rev-vdW-DF2 predicts that one substitutional fluorine atom on the titanium sublattice 4.6 Å beneath the Si/Ti-terminated (131) facet of TiSi2 in the C54 structure (cell edges a₀ < b₀ < c₀, F sits off the site in the optimized structure) (remark: this method missed its lab check on pure metals; a host atom moved far off its site) has a formation energy of substitutional F on the Ti site relative to HF(g) − 1/2 H2(g) and Ti(s) of 4.17 eV.